Simulation summary

Task: estimate the rev-vdW-DF2 result for S2SnTe2Zr (space group #164).
Answer: reflectance at 589 nm 28.75 %, refractive index at 589 nm 2.821, extinction coefficient κ (λ = 589 nm) 1.113, refractive index at 193 nm 1.737 and extinction coefficient κ (λ = 193 nm) 2.165

Task: estimate the DFT-r2SCAN result for In2Pb7 (space group #162).
Answer: V/N 30.3 Å3/atom

Q: What does MS-B86bl give for NiCo5Ge3 (space group P63/mcm) (at 2 GPa) (remark: doubtful: the run may have ended in a false, metastable or unconverged electronic or spin state)?
A: The electronic density of states near the Fermi level (within about 0.4 eV) is 0.765 states/eV per atom, the spin polarization P close to the Fermi level is -6.90 % and the maximum spin magnetic moment on a single atom is 1.144 μ_B.

Q: What does SevenNet-l3i5+D3(BJ) (machine-learned potential) give for C3H5AuFAs (space group #11)?
A: The E_form is -0.02 eV/atom.

Task: estimate the DFT (LDA) result for C5H9I4Hg2NO2 (space group #1).
Answer: calculated band gap 2.36 eV

Task: estimate the DFT-r2SCAN result for VNbO4 (space group Cmm2) (spins up-up-down).
Answer: electronic density of states near the Fermi level (within about 0.4 eV) 0.365 states/eV per atom, spin polarization P close to the Fermi level 55.76 %, maximum spin magnetic moment on a single atom 1.750 μ_B and relative energy (FM start = 0) 26.81 meV per V atom

Task: estimate the PET-OMat-S (machine-learned potential) result for Co4Ga3Sn (space group #123).
Answer: min. optical phonon freq. at Γ (imag. as negative) 61.23 cm-1

Q: What does DFT-HSE06 give for NiPdTa (space group #59)?
A: The electronic density of states near the Fermi level (within about 0.4 eV) is 0.312 states/eV per atom.

Task: estimate the DFT-PBEsol result for Hg5Mg2Te7 (space group R-3m) (remark: doubtful: the average over energy may be far from the value at the Fermi level itself, and can even change the other way).
Answer: electronic density of states near the Fermi level (within about 0.4 eV) 0.433 states/eV per atom

Q: What does BEEF-vdW give for MnNb5Rh4 (space group #123)?
A: The electronic density of states near the Fermi level (within about 0.2 eV) is 0.841 states/eV per atom.

Q: What does OFR2 give for NbNiRu2 (space group #123) (-3.6% (100) biaxial strain, out-of-plane dimension fixed)?
A: The electronic density of states near the Fermi level (within about 0.2 eV) is 0.764 states/eV per atom and the avg. Fermi velocity vF is 4.570 10⁵ m/s.

Q: What does DFT-r2SCAN give for GaPbRh2Y (space group #129) (remark: without LO-TO splitting)?
A: The highest Γ-point phonon frequency is 221 cm-1.

Q: What does r²SCAN+D3(BJ) give for ClHSTi (space group #160)?
A: The V/N is 14.6 Å3/atom.

Q: What does DFT-PBEsol give for Cu4GeHg2S4Se4Si (space group #1) (external pressure of 4 GPa)?
A: The V/N is 19.8 Å3/atom.

Q: What does optB88-vdW give for Ba4Pt (space group #221)?
A: The electronic density of states near the Fermi level (within about 0.2 eV) is 0.776 states/eV per atom.

Task: estimate the DFT-PBEsol result for Y2Zn2Cu (space group C2/m).
Answer: V/N 19.9 Å3/atom